According to r²SCAN+rVV10, InP (110) surface, bare before adsorption, with 5.4 × 10¹⁴ H atoms/cm² adsorbed (A = 1.47 nm² per surface cell) (remark: from a provisional projection) has a mean ICOHP of the intact back bonds to In before the modification (surface P bonded to 1 H of the added atoms) of -4.80 eV and a mean ICOHP of the intact back bonds to In after the modification (surface P bonded to 1 H of the added atoms) of -4.17 eV.
At the RPBE//rev-vdW-DF2 level, SiH2F2 on the (321) surface of molybdenum (remark: the same calculation in rev-vdW-DF2 missed its lab check on binding energies; some starts fell apart, so it may be short-lived) shows a harmonic free energy of adsorption at 10 Pa (200 °C) of -0.19 eV, a harmonic free energy of adsorption at 10 Pa (300 °C) of 0.06 eV and a harmonic free energy of adsorption at 10 Pa (400 °C) of 0.31 eV.